First-principles data

crystal & symmetry & method & density of states at the Fermi level [per eV per atom] \\
\hline
Rh2ZrIn & Fm-3m & DFT (r2SCAN) & 0.72 \\
rhombohedral Sc$_3$Fe$_8$Al & R3m, #160 & DFT (r2SCAN) & 0.56 \\
tetragonal ScCo$_2$Ni$_4$ & I4/mmm, #139 & DFT (r2SCAN) & 1.11 \\
Sc3GaO & Pm-3m & DFT (r2SCAN) & 0.58 \\
tetragonal CuAuGa & I4mm, #107 & DFT (r2SCAN) & 0.26 \\
tetragonal CrFeCo$_{14}$ & P4/mmm, #123 & DFT (r2SCAN) & 0.65 \\
orthorhombic Hf$_2$Ni$_2$Sn & Cmmm, #65 & DFT (r2SCAN) & 0.49 \\
Gd2Au2Sn & P4/mbm & DFT (r2SCAN) & 0.41 \\
CaY2GaN & P4/mmm & DFT (r2SCAN) & 0.075 \\
triclinic Pd$_3$InP & P1, #1 & DFT (r2SCAN) & 0.25 \\
orthorhombic Sc$_2$RuPdGa$_4$ & Amm2, #38 & DFT (r2SCAN) & 0.63 \\
hexagonal Hf$_2$In & P6$_3$/mmc, #194 & DFT (r2SCAN) & 1.02 \\